{"formula": "a regular Si-Si bond with added F near the interface of SiO2 on Si0.5Ge0.5(001) strained to Si", "case": "1.6 Å into the Si0.5Ge0.5 from interface 1", "xc": "HSE06", "remark": "one site in one model; shallow levels aren't counted; its depth differs with its charge", "stable charge state at the VBM of Si0.5Ge0.5 [e]": 1, "stable defect charge state at EF = EC of Si0.5Ge0.5 [e]": -1}